DFT results

Formula & Space group & Functional & Result \\
\hline
palladium aluminum antimonide Pd$_8$Al$_2$Sb & No. 12 & DFT (r2SCAN) & orbital-resolved DOS at E$_F$ for Pd 4d (eV⁻¹ per Pd atom) 0.27; orbital-resolved DOS at E$_F$ for Al 3p (eV⁻¹ per Al atom) 0.34; orbital-resolved DOS at E$_F$ for Sb 5s (eV⁻¹ per Sb atom) 0.079; orbital-resolved DOS at E$_F$ for Sb 5p (eV⁻¹ per Sb atom) 0.43 \\
intermetallic Ca$_2$Cu$_4$Al$_5$ & No. 69 & DFT (r2SCAN) & orbital-resolved DOS at E$_F$ for Ca 3d (eV⁻¹ per Ca atom) 0.29; orbital-resolved DOS at E$_F$ for Cu 3d (eV⁻¹ per Cu atom) 0.072; orbital-resolved DOS at E$_F$ for Al 3p (eV⁻¹ per Al atom) 0.35 \\
intermetallic BaNiGa & No. 14 & DFT (r2SCAN) & orbital-resolved DOS at E$_F$ for Ba 5d (eV⁻¹ per Ba atom) 0.51; orbital-resolved DOS at E$_F$ for Ni 3d (eV⁻¹ per Ni atom) 0.53; orbital-resolved DOS at E$_F$ for Ga 4s (eV⁻¹ per Ga atom) 0.035; orbital-resolved DOS at E$_F$ for Ga 4p (eV⁻¹ per Ga atom) 0.72 \\
intermetallic TiMn$_6$Al$_6$ & No. 44 & DFT (r2SCAN) & orbital-resolved DOS at E$_F$ for Ti 3d (eV⁻¹ per Ti atom) 0.76; orbital-resolved DOS at E$_F$ for Mn 3d (eV⁻¹ per Mn atom) 0.38; orbital-resolved DOS at E$_F$ for Al 3p (eV⁻¹ per Al atom) 0.16 \\
MoAs$_2$S & No. 12 & DFT (r2SCAN) & orbital-resolved DOS at E$_F$ for Mo 4d (eV⁻¹ per Mo atom) 0.32; orbital-resolved DOS at E$_F$ for As 4s (eV⁻¹ per As atom) 0.010; orbital-resolved DOS at E$_F$ for As 4p (eV⁻¹ per As atom) 0.15; orbital-resolved DOS at E$_F$ for S 3p (eV⁻¹ per S atom) 0.050 \\
intermetallic YRh$_4$Ga$_6$ & No. 187 & DFT (r2SCAN) & orbital-resolved DOS at E$_F$ for Y 4d (eV⁻¹ per Y atom) 0.44; orbital-resolved DOS at E$_F$ for Rh 4d (eV⁻¹ per Rh atom) 0.38; orbital-resolved DOS at E$_F$ for Ga 4s (eV⁻¹ per Ga atom) 0.040; orbital-resolved DOS at E$_F$ for Ga 4p (eV⁻¹ per Ga atom) 0.26 \\
intermetallic WCo$_5$ & No. 189 & DFT (r2SCAN) & orbital-resolved DOS at E$_F$ for W 5d (eV⁻¹ per W atom) 0.68; orbital-resolved DOS at E$_F$ for Co 3d (eV⁻¹ per Co atom) 0.91 \\
intermetallic SrCuBi$_2$ & No. 139 & r2SCAN+rVV10 & orbital-resolved DOS at E$_F$ for Sr 4d (eV⁻¹ per Sr atom) 0.35; orbital-resolved DOS at E$_F$ for Cu 3d (eV⁻¹ per Cu atom) 0.18; orbital-resolved DOS at E$_F$ for Bi 6s (eV⁻¹ per Bi atom) 0.015; orbital-resolved DOS at E$_F$ for Bi 6p (eV⁻¹ per Bi atom) 0.60 \\
intermetallic NbCoNiGa & No. 216 & DFT (r2SCAN) & orbital-resolved DOS at E$_F$ for Nb 4d (eV⁻¹ per Nb atom) 0.67; orbital-resolved DOS at E$_F$ for Co 3d (eV⁻¹ per Co atom) 0.47; orbital-resolved DOS at E$_F$ for Ni 3d (eV⁻¹ per Ni atom) 0.74; orbital-resolved DOS at E$_F$ for Ga 4s (eV⁻¹ per Ga atom) 0.008; orbital-resolved DOS at E$_F$ for Ga 4p (eV⁻¹ per Ga atom) 0.10 \\
TiCrGaC & P-6m2 & DFT (r2SCAN) & orbital-resolved DOS at E$_F$ for Ti 3d (eV⁻¹ per Ti atom) 0.50; orbital-resolved DOS at E$_F$ for Cr 3d (eV⁻¹ per Cr atom) 0.37; orbital-resolved DOS at E$_F$ for Ga 4s (eV⁻¹ per Ga atom) 0.015; orbital-resolved DOS at E$_F$ for Ga 4p (eV⁻¹ per Ga atom) 0.10; orbital-resolved DOS at E$_F$ for C 2p (eV⁻¹ per C atom) 0.030 \\
iridium platinum boride IrPtB & No. 11 & DFT (r2SCAN) & orbital-resolved DOS at E$_F$ for Ir 5d (eV⁻¹ per Ir atom) 0.60; orbital-resolved DOS at E$_F$ for Pt 5d (eV⁻¹ per Pt atom) 0.39; orbital-resolved DOS at E$_F$ for B 2p (eV⁻¹ per B atom) 0.097 \\
Rh2ZnGa & P4/mmm & DFT (r2SCAN) & orbital-resolved DOS at E$_F$ for Rh 4d (eV⁻¹ per Rh atom) 0.40; orbital-resolved DOS at E$_F$ for Zn 3d (eV⁻¹ per Zn atom) 0.012; orbital-resolved DOS at E$_F$ for Ga 4s (eV⁻¹ per Ga atom) 0.015; orbital-resolved DOS at E$_F$ for Ga 4p (eV⁻¹ per Ga atom) 0.11 \\
intermetallic ZrNbGa$_6$ & No. 123 & DFT (r2SCAN) & orbital-resolved DOS at E$_F$ for Zr 4d (eV⁻¹ per Zr atom) 0.40; orbital-resolved DOS at E$_F$ for Nb 4d (eV⁻¹ per Nb atom) 0.47; orbital-resolved DOS at E$_F$ for Ga 4s (eV⁻¹ per Ga atom) 0.007; orbital-resolved DOS at E$_F$ for Ga 4p (eV⁻¹ per Ga atom) 0.065 \\
intermetallic DyZn & No. 221 & DFT (r2SCAN) & orbital-resolved DOS at E$_F$ for Dy 5d (eV⁻¹ per Dy atom) 1.63; orbital-resolved DOS at E$_F$ for Zn 3d (eV⁻¹ per Zn atom) 0.029 \\
Y2RuIrIn & Imm2 & DFT (r2SCAN) & orbital-resolved DOS at E$_F$ for Y 4d (eV⁻¹ per Y atom) 0.43; orbital-resolved DOS at E$_F$ for Ru 4d (eV⁻¹ per Ru atom) 0.57; orbital-resolved DOS at E$_F$ for Ir 5d (eV⁻¹ per Ir atom) 0.30; orbital-resolved DOS at E$_F$ for In 5s (eV⁻¹ per In atom) 0.024; orbital-resolved DOS at E$_F$ for In 5p (eV⁻¹ per In atom) 0.43 \\
strontium zinc gallium germanide Sr$_2$ZnGa$_3$Ge$_4$ & No. 115 & DFT (r2SCAN) & orbital-resolved DOS at E$_F$ for Sr 4d (eV⁻¹ per Sr atom) 0.11; orbital-resolved DOS at E$_F$ for Zn 3d (eV⁻¹ per Zn atom) 0.005; orbital-resolved DOS at E$_F$ for Ga 4s (eV⁻¹ per Ga atom) 0.068; orbital-resolved DOS at E$_F$ for Ga 4p (eV⁻¹ per Ga atom) 0.14; orbital-resolved DOS at E$_F$ for Ge 4s (eV⁻¹ per Ge atom) 0.043; orbital-resolved DOS at E$_F$ for Ge 4p (eV⁻¹ per Ge atom) 0.22 \\